Computed values

Q: What does PBEsol give for Si: the Si(001) surface with 2 C and 1 O added, structure 45a3dc?
A: The E − E_initial is -1.57 eV.